| formula | case | theory | lowest optical phonon at the zone centre (negative if imaginary) [cm⁻¹] |
|---|---|---|---|
| TiS2 (titanium disulfide) | 2D slab | PET-OMAD-S (machine-learned potential) | 138.0 |